Simulation summary

MgCaRh2Ge2 [P4mm]
functional: GGA-PBEsol
density of electronic states g(E) within roughly 0.2 eV on either side of the Fermi level: 0.456 states/eV per atom
Hill shear modulus: 40.04 GPa
Hill Young's modulus EH: 102.9 GPa
elastic stiffness constant C11: 155.7 GPa
elastic stiffness constant C12: 68.53 GPa
elastic stiffness constant C13: 52.07 GPa

ZnTiHf [P4/nmm]
functional: GGA-PBEsol
density of electronic states g(E) within roughly 0.2 eV on either side of the Fermi level: 0.966 states/eV per atom
Hill shear modulus: 57.04 GPa
Hill Young's modulus EH: 147.7 GPa
elastic stiffness constant C11: 181.0 GPa
elastic stiffness constant C12: 70.30 GPa
elastic stiffness constant C13: 105.9 GPa

PdSr3Ba2 [Immm]
functional: HSE
density of electronic states g(E) within roughly 0.2 eV on either side of the Fermi level: 0.782 states/eV per atom
Hill shear modulus: 8.41 GPa
Hill Young's modulus EH: 20.67 GPa
VRH Poisson's ratio: 0.229
longitudinal sound velocity vl (polycrystalline): 2.640 km/s
transverse sound velocity vt of the polycrystalline aggregate: 1.566 km/s

YC6 [R-3m], on the lattice of CaC6
functional: vdW-DF3-opt1
density of electronic states g(E) within roughly 0.2 eV on either side of the Fermi level: 0.231 states/eV per atom

Nb2VCN2 [I4/mmm]
functional: r²SCAN
density of electronic states g(E) within roughly 0.2 eV on either side of the Fermi level: 0.497 states/eV per atom

Ga3InP2Sb2 [P3m1], on the lattice of InAl3P2Sb2
functional: r²SCAN
density of electronic states g(E) within roughly 0.2 eV on either side of the Fermi level: 0.031 states/eV per atom

MnVCaP2 [I-4m2]
functional: r²SCAN
remark: doubtful: it relaxed to a cell whose proportions differ from the given one's by over 8%
density of electronic states g(E) within roughly 0.2 eV on either side of the Fermi level: 0.364 states/eV per atom
spin polarization P close to the Fermi level: -69.13 %
highest spin magnetic moment among all atomic sites: 3.480 μB

Ca2AuZn3 [R-3m]
functional: r²SCAN
density of electronic states g(E) within roughly 0.2 eV on either side of the Fermi level: 0.480 states/eV per atom
unscreened plasma energy averaged over polarisation directions: 6.055 eV
Drude plasma frequency for light polarized in the basal plane: 6.182 eV
Drude plasma energy ħω_p along the c axis: 5.792 eV
ρ0λ averaged over transport directions: 11.01 10⁻¹⁶ Ω m²
ρλ perpendicular to the c-axis: 10.27 10⁻¹⁶ Ω m²

RhTi2 [I4/mmm], -3.6% biaxial strain in the (001) plane
functional: GGA-PBEsol
remark: doubtful: the average over energy may be far from the value at the Fermi level itself, and can even change the other way
density of electronic states g(E) within roughly 0.2 eV on either side of the Fermi level: 0.440 states/eV per atom

Ta2MnVPt4 [Cmmm]
functional: MS-B86bl
density of electronic states g(E) within roughly 0.2 eV on either side of the Fermi level: 0.660 states/eV per atom
spin polarization P close to the Fermi level: -12.28 %
highest spin magnetic moment among all atomic sites: 3.227 μB

rock salt InP [Fm-3m], +0.5% biaxial strain in the (110) plane
functional: GGA-PBEsol
density of electronic states g(E) within roughly 0.2 eV on either side of the Fermi level: 0.534 states/eV per atom
average band velocity magnitude at EF: 7.450 10⁵ m/s
strain energy Es: 0.528 meV atom⁻¹
average in-plane stress (σxx + σyy)/2 (tensile > 0): 0.791 GPa

Zn2CdZr [F-43m]
functional: vdW-DF3-opt1
density of electronic states g(E) within roughly 0.2 eV on either side of the Fermi level: 0.386 states/eV per atom
average band velocity magnitude at EF: 4.675 10⁵ m/s

ZrPdAg2 [I4/mmm]
functional: MS2
density of electronic states g(E) within roughly 0.2 eV on either side of the Fermi level: 0.663 states/eV per atom
average band velocity magnitude at EF: 3.190 10⁵ m/s

PMCA SnZnCu2S4, -3.6% biaxial strain in the (001) plane, other dimensions held
functional: GGA-PBEsol
density of electronic states g(E) within roughly 0.2 eV on either side of the Fermi level: 0.036 states/eV per atom
strain energy Es: 29.75 meV atom⁻¹
average in-plane stress (σxx + σyy)/2 (tensile > 0): -7.431 GPa

CaYSbS [R3m]
functional: rSCAN
density of electronic states g(E) within roughly 0.2 eV on either side of the Fermi level: 0.044 states/eV per atom

NiCuHf [I4mm]
functional: AM05
density of electronic states g(E) within roughly 0.2 eV on either side of the Fermi level: 0.394 states/eV per atom
average band velocity magnitude at EF: 4.844 10⁵ m/s

PdTeSe [P3m1]
functional: HISS
density of electronic states g(E) within roughly 0.2 eV on either side of the Fermi level: 0.283 states/eV per atom
average band velocity magnitude at EF: 6.433 10⁵ m/s

GaNiPtSc [P-6m2]
functional: HISS
density of electronic states g(E) within roughly 0.2 eV on either side of the Fermi level: 0.479 states/eV per atom

In3Ga2P3Bi2 [R3m], on the lattice of In3Ga2P3Sb2
functional: HLE17
density of electronic states g(E) within roughly 0.2 eV on either side of the Fermi level: 0.100 states/eV per atom

Mo3Co3Al2 [R32], at 12 GPa
functional: LDA
density of electronic states g(E) within roughly 0.2 eV on either side of the Fermi level: 0.840 states/eV per atom

Be4IrTl [F-43m]
functional: r²SCAN
density of electronic states g(E) within roughly 0.2 eV on either side of the Fermi level: 0.173 states/eV per atom

PuCl3 [P6_3/m], +4.5% biaxial strain in the (0001) plane, other dimensions held
functional: SOGGA
remark: doubtful
density of electronic states g(E) within roughly 0.2 eV on either side of the Fermi level: 2.327 states/eV per atom
spin polarization P close to the Fermi level: 100 %

Ni8Co [I4/mmm]
functional: vdW-DF2
density of electronic states g(E) within roughly 0.2 eV on either side of the Fermi level: 1.588 states/eV per atom
spin polarization P close to the Fermi level: -78.89 %
highest spin magnetic moment among all atomic sites: 1.780 μB

ScPtRhZn [I-4m2]
functional: SCAN+rVV10
density of electronic states g(E) within roughly 0.2 eV on either side of the Fermi level: 0.353 states/eV per atom
average band velocity magnitude at EF: 4.360 10⁵ m/s

AlWTaTi [F-43m]
functional: LDA
remark: doubtful: the average over energy may be far from the value at the Fermi level itself, and can even change the other way
density of electronic states g(E) within roughly 0.2 eV on either side of the Fermi level: 0.374 states/eV per atom

Ga2NSb [Pmc2_1]
functional: r²SCAN
density of electronic states g(E) within roughly 0.2 eV on either side of the Fermi level: 0.173 states/eV per atom

CuRuHf2 [Fm-3m], -1.6% uniaxial strain along [110]
functional: MS-PBEl
density of electronic states g(E) within roughly 0.2 eV on either side of the Fermi level: 0.681 states/eV per atom
average band velocity magnitude at EF: 3.759 10⁵ m/s

CuPt2Rh [Pmmm], on the lattice of CoPt2Cu
functional: LDA
density of electronic states g(E) within roughly 0.2 eV on either side of the Fermi level: 1.229 states/eV per atom
average band velocity magnitude at EF: 2.852 10⁵ m/s

Nb2TiSi2C5 [P3m1], on the lattice of ZrNb2Si2C5
functional: r²SCAN
density of electronic states g(E) within roughly 0.2 eV on either side of the Fermi level: 0.369 states/eV per atom

MoRuNb [P3m1]
functional: r2SCAN+SOC
density of electronic states g(E) within roughly 0.2 eV on either side of the Fermi level: 1.189 states/eV per atom
average band velocity magnitude at EF: 3.849 10⁵ m/s

HfScB4 [P6/mmm]
functional: revTPSS
density of electronic states g(E) within roughly 0.2 eV on either side of the Fermi level: 0.217 states/eV per atom

Co2BaB2 [I4/mmm]
functional: r²SCAN
density of electronic states g(E) within roughly 0.2 eV on either side of the Fermi level: 0.341 states/eV per atom
unscreened plasma energy averaged over polarisation directions: 3.078 eV
Drude plasma frequency for light polarized in the basal plane: 3.324 eV
Drude plasma energy ħω_p along the c axis: 2.513 eV
ρ0λ averaged over transport directions: 22.10 10⁻¹⁶ Ω m²
ρλ perpendicular to the c-axis: 18.58 10⁻¹⁶ Ω m²